Calculated properties

crystal	symmetry	case	functional	mean distance to the closest neighbouring atom [Å]	slab thickness between the outermost nuclei [Å]	shortest interatomic distance [Å]
CoPtNi	Imm2	(010) slab, 8.9 Å film	PBEsol	2.487	7.132	2.449